| crystal | symmetry | case | theory | remark | result |
|---|---|---|---|---|---|
| MoNiSi | Pnma | (100)-oriented surface, 8.9-Å-thick slab | LDA | doubtful: it includes the strain energy of another functional's geometry | specific surface energy 3.3 J m-2 |
| YAgSe2 | P-42_1m | (100)-oriented surface, 9.9-Å-thick slab | GGA-PBEsol | - | VBM depth below vacuum 5.8 eV |
| WPd12Sn3 | P4/mmm | neutral Pd vacancy (site 3 of 5), 32-site supercell | AM05 | - | density of states within about 0.4 eV of the Fermi energy 0.534 states/eV per atom |
| Pd2P | Fm-3m | - | PET-OMAD-S (machine-learned potential) | - | formation enthalpy -0.5 eV/atom |
| δ-Pd2Al3 | - | Pd-site Y, 1/18 substitution | MVS | - | density of states within about 0.4 eV of the Fermi energy 0.233 states/eV per atom |
| Sc4TiAl3 | P4/mmm | Sc-site Hf, 1/16 substitution | r²SCAN | - | energy of substitution 0.2 eV |
| Sr2CaIr | Pnma | (010) surface, 4.8 Å film | HSE | - | work function φ 2.6 eV |
| MnFe2Pd4Ni5 | P4mm | - | r²SCAN | - | density of states within about 0.4 eV of the Fermi energy 0.578 states/eV per atom; spin polarisation in the vicinity of the Fermi level -50.35 %; largest local magnetic moment (spin contribution) 3.892 μB |
| RhCoAl2 | Fm-3m | (110)-oriented surface, 4.1-Å-thick slab | GGA-PBEsol | - | density of states within about 0.2 eV of the Fermi energy 0.830 states/eV per atom |
| Ag7Cu2 | P-1 | (100)-oriented surface, 14.4-Å-thick slab | r²SCAN | doubtful: a label or description may not fit the structure that was computed | specific surface energy 1.2 J m-2 |
| TiMnSe4 | C2/m | - | r2SCAN+rVV10 | - | mean interlayer spacing ⟨d⟩ 5.994 Å |
| SrCu2Se2 | P-3m1 | - | r²SCAN | - | theoretical direct band gap 0.946 eV |
| Hf2Ti2CN3 | P4/mmm | neutral antisite Hf on the Ti sublattice, 32-site supercell | GGA-PBEsol | - | density of states within about 0.4 eV of the Fermi energy 0.342 states/eV per atom |
| ScCo2C | P6222 | - | HISS | - | density of states within about 0.4 eV of the Fermi energy 0.399 states/eV per atom |
| Ag2HPO4 | P3112 | Ni substituting for Ag (5-fold site), 1 in 6 | r²SCAN | doubtful: the moment doesn't fit the electron count, so bands are partly filled on this k-mesh | total spin moment per cell 1.875 μB; largest local magnetic moment (spin contribution) 1.666 μB |
| TiNbV | P4/nmm | (110)-oriented surface, 4.5-Å-thick slab | r²SCAN | - | theoretical energy gap 0.0 eV |
| Fe3Co2Ga3 | R3m | neutral Co vacancy (8-fold site), 48-site supercell, all Δμ = 0 relative to the elemental phases | r²SCAN | doubtful | ΔEf 0.8 eV |
| Cr3Au5 | Cmmm | - | HSE | not the ground state | density of states within about 0.4 eV of the Fermi energy 0.282 states/eV per atom; spin polarisation in the vicinity of the Fermi level 6.04 %; largest local magnetic moment (spin contribution) 4.170 μB |
| TiSn2Pt2Se10 | P3m1 | Pt-site In (site 1 of 2), 1/6 substitution | r2SCAN+rVV10 | - | a-axis length 3.750 Å; unit-cell edge length c 29.23 Å; average distance from the impurity site to the 6 nearest atoms 2.718 Å; relative change in volume per atom 1.330 % |
| AgHg2BSe4 | I-4 | - | r²SCAN | - | bulk elastic modulus 61 GPa |
| Sc4Ga2AlBN8 | P1 | - | r²SCAN | - | formation enthalpy -1.3 eV/atom |
| Ag2Cu | P3m1 | Ag-site Pd (site 6 of 6), 1/24 substitution | HSEsol | - | density of states within about 0.4 eV of the Fermi energy 0.220 states/eV per atom |
| FeAl5 | I4/mcm | In substituting for Al (2-fold site), 1 in 40 | GGA-PBEsol | - | energy of substitution 0.9 eV |
| CaCdV2O7 | C2 | - | r²SCAN | - | formation enthalpy -2.6 eV/atom |
| BeCN2 | I-4m2 | - | PET-MAD-S 1.6 (machine-learned potential) | without LO-TO splitting | highest optical phonon frequency at Γ 2152 cm⁻¹ |
| RhCo2Ni | P4mm | - | GGA-PBEsol | - | density of states within about 0.4 eV of the Fermi energy 1.321 states/eV per atom; spin polarisation in the vicinity of the Fermi level -32.01 %; largest local magnetic moment (spin contribution) 1.776 μB |
| In4Ga4P3As5 | P3m1 | neutral Ga interstitial, 48-atom cell, from the pure elements | WC | doubtful: it includes the strain energy of another functional's geometry | ΔEf 1.5 eV |
| Sr2NiPt5Ga8 | I4/mmm | near configuration | r²SCAN | doubtful | density of states within about 0.4 eV of the Fermi energy 0.415 states/eV per atom |
| Ta2Ni3Zn | P63/mmc | (10-10) surface, 4.2 Å film | HSE | - | work function φ 4.1 eV |
| SrCoSi | P4/nmm | - | SevenNet-0 (machine-learned potential) | doubtful: it relaxed to a cell whose proportions differ from the given one's by over 8% | bulk elastic modulus 38 GPa |
| PdNi | P3m1 | (11-20)-oriented surface, 6.6-Å-thick slab | GGA-PBEsol | - | work function φ 4.7 eV |
| Ba2AuP | R3m | - | HSE | - | mean atomic volume 38 Å3/atom |